Simulation summary

- a shorted capacitor of wurtzite GaN (0001) between N-ended VN(111) electrodes, 8 cation planes thick, rock-salt VN strained to fit the film, abrupt single-domain model, at the interface that the polarization points away from: r2SCAN+rVV10 (remark: not checked against measurements; an electrode reconstructed) areal density of N(film)–N(electrode) contacts 1.6 per nm², smallest d(N–N) between film and electrode 1.35 Å, mean N–N contact length across the film/electrode interface 1.35 Å, area-normalised count of contacts from film nitrogen to electrode vanadium 8.1 per nm², closest N(film)···V(electrode) contact 1.92 Å, average N(film)–V(electrode) bond length 2.07 Å